At the DFT (r2SCAN) level, Y3S2 (R-3m, rhombohedral) (remark: without LO-TO splitting) shows a highest optical phonon frequency at Γ of 294 cm⁻¹.
According to DFT (r2SCAN), BaCaZnP2 (Cmc2_1, orthorhombic) has a lowest zone-centre optic mode frequency (negative when imaginary) of 67.17 cm⁻¹, an isotropic average of the lattice thermal conductivity tensor at 300 K of 2.645 W m⁻¹ K⁻¹ and an average lattice thermal conductivity of the isotopically pure crystal at 300 K of 2.665 W m⁻¹ K⁻¹.
At the PET-OMat-S (machine-learned potential) level, CuCoS2 (P2_1/m, monoclinic) shows a ΘD (elastic) of 361.8 K.
According to r²SCAN+SOC, Lu3ScB8 (P6/mmm, hexagonal) (-1% equibiaxial strain in (11-20)) has a volume of 11 Å³ per atom.
At the DFT (r2SCAN) level, AlB2N3 (P3m1, trigonal) shows a volume of 7 Å³ per atom.
At the SevenNet-0 (machine-learned potential) level, AgCuSi (P-6m2, hexagonal) (remark: doubtful: it relaxed to a cell whose proportions differ from the given one's by over 8%) shows a bulk modulus B0 of 104 GPa.
At the hybrid DFT (HSE06) level, lithium hydroselenide (Cc, monoclinic) (-0.8% uniaxial deformation along [001]) shows a cell length a of 5.879 angstrom, a lattice constant b of 5.883 angstrom, a unit-cell edge length c of 6.345 angstrom, a calculated density of 2.635 g cm⁻³, an average nearest-neighbor distance of 1.846 angstrom and a minimum first-shell distance around H of 1.467 angstrom.
At the hybrid DFT (HSE06) level, Fe5NiGa2 (I4/mmm, tetragonal) (-3% equibiaxial strain in (100)) shows a calculated electronic band gap of 0.0 eV.
According to vdW-DF2, MgZrNi2 (Fm-3m, cubic) (under +2.25% shear between [001] and [110]) has a lowest zone-centre optic mode frequency (negative when imaginary) of 107.2 cm⁻¹.
At the r²SCAN+SOC level, In3GaP3Sb (R3m, rhombohedral) (+1.5% uniaxial deformation along [1-100]) shows a volume of 27 Å³ per atom.
According to r²SCAN+D3(BJ), TiRh4Zn2Mg (P4/mmm, tetragonal) has a mean density of states in a window of roughly ±0.2 eV centred on EF of 0.346 states/eV per atom.
According to hybrid DFT (HSE06), ScHfN (P3m1, trigonal) has a mean density of states in a window of roughly ±0.2 eV centred on EF of 0.518 states/eV per atom, an avg. Fermi velocity vF of 3.548 10⁵ m/s, a c11 of 310.4 GPa, a c12 of 69.08 GPa, a c13 of 56.02 GPa and a c33 of 280.3 GPa.
At the DFT (r2SCAN) level, CuZnGe (F-43m) (on the lattice of AuZnGe) shows a ρ(300 K) of 19 uOhm cm.
According to DFT (LDA), MgHfN2 (R-3m, rhombohedral) has a volume of 11 Å³ per atom.
At the SCAN+rVV10 level, SbAuNiSn (P3m1) shows a ΔEf of -0.3 eV atom⁻¹.
According to DFT-PBEsol, Hg4ZnSe4Te (Imm2, orthorhombic) has a shear modulus (VRH average) of 15.84 GPa, a Young's modulus (Voigt–Reuss–Hill average) of 43.08 GPa, a Poisson's ratio (Voigt–Reuss–Hill average) of 0.360, a longitudinal acoustic velocity (polycrystalline average) of 3.083 km s⁻¹, a shear sound speed (polycrystalline) of 1.442 km s⁻¹ and a ΘD (elastic) of 158.1 K.